Computed values

β-Si3N4(0001) slab carrying 6.0 OH and 6.0 NH surface groups per nm², reaction O-[C3H9Si]* + HfCl4 → O-HfCl3* + [C3H9Si]Cl at a full inhibitor layer of (dimethylamino)trimethylsilane (bound by SiMe3(NMe2) + H* → SiC3H9* + C2H7N; 2.0 per nm²), surface cell area 1.50 nm², p = 10 Pa by transition-state theory on ωB97M-V//r2SCAN+rVV10 (remark: not checked against measurements; the slab has a lower form; with estimated vibrations) -> log10 of the net rate per site in s⁻¹, ignoring competing reactions (150 °C) -16.2, log10 of the net rate per site in s⁻¹, ignoring competing reactions (250 °C) -13.3, log10 of the net rate per site in s⁻¹, ignoring competing reactions (350 °C) -11.3
amorphous SiO2 with 4.1 OH per nm², reaction [C6H4N3]* + RuO4 → [C6H4N3]O2RuO2* at a full inhibitor layer of benzotriazole (bound by benzotriazole + OH* → C6H4N3* + H2O; 2.1 per nm²), less one molecule per cell,, 1.45 nm² cell, gas at 10 Pa by transition-state theory on rev-vdW-DF2//r2SCAN+rVV10 (remark: not checked against measurements; a higher saddle may lie on the way; an unconfirmed saddle; one patch of a glass that a learned potential made; the product can fall back, so it assumes a further step that takes 1 s; the reference layer relaxed to a lower form; the slab has a lower form; with estimated vibrations) -> log10 of the net rate per site in s⁻¹, ignoring competing reactions (150 °C) -5.6, log10 of the net rate per site in s⁻¹, ignoring competing reactions (250 °C) -6.9, log10 of the net rate per site in s⁻¹, ignoring competing reactions (350 °C) -7.7
bare Ru(0001), reaction Hf(NEtMe)4 → Hf(NEtMe)3* + NEtMe* (Hf(NEtMe)4 = tetrakis(ethylmethylamido)hafnium) at a full inhibitor layer of butanal (bound by butanal → C4H7O* + ½ H2; 3.8 per nm²), 1.57 nm² cell, gas at 10 Pa by transition-state theory on rev-vdW-DF2//r2SCAN+rVV10 (remark: not checked against measurements; from a constrained structure, not a true saddle; the final products' energy is unknown; the inhibitors move aside, over an unknown barrier; with estimated vibrations) -> log10 of the net rate per site in s⁻¹, ignoring competing reactions (150 °C) -29.4, log10 of the net rate per site in s⁻¹, ignoring competing reactions (250 °C) -25.1, log10 of the net rate per site in s⁻¹, ignoring competing reactions (350 °C) -22.2
W(110) (clean surface), reaction [C8H17O3P]H* + HfCp(NMe2)3 → [C8H17O3P]Hf(C5H5)(NMe2)2* + HNMe2 (HfCp(NMe2)3 = (cyclopentadienyl)tris(dimethylamido)hafnium) at a full inhibitor layer of octylphosphonic acid (bound by OctPO3H2 → PC8H18O3* + ½ H2; 5.4 per nm²), less one molecule per cell,, surface cell area 1.48 nm², p = 10 Pa by transition-state theory on r2SCAN+rVV10 (remark: not checked against measurements; from a constrained structure, not a true saddle; the final products' energy is unknown; the reference layer relaxed to a lower form; with estimated vibrations) -> log10 of the net rate per site in s⁻¹, ignoring competing reactions (150 °C) -86.2, log10 of the net rate per site in s⁻¹, ignoring competing reactions (250 °C) -71.1, log10 of the net rate per site in s⁻¹, ignoring competing reactions (350 °C) -60.8
amorphous Al2O3 film surface with an areal OH density of 7.2/nm², reaction O-H* + IMe → O* and (IMe·H)* (IMe = 1,3-dimethylimidazol-2-ylidene), surface cell area 1.11 nm², p = 10 Pa by transition-state theory on optB88-vdW//r2SCAN+rVV10 (remark: r2SCAN+rVV10 missed its lab check on sticking probabilities; no saddle was found; one patch of a glass that a learned potential made; the product can fall back, so it assumes a further step that takes 1 s; the slab has a lower form) -> log10 of the net rate per site in s⁻¹, ignoring competing reactions (150 °C) -0.5, log10 of the net rate per site in s⁻¹, ignoring competing reactions (250 °C) -0.4, log10 of the net rate per site in s⁻¹, ignoring competing reactions (350 °C) -0.4, log10 of the net rate per site in s⁻¹, ignoring competing reactions (450 °C) -1.3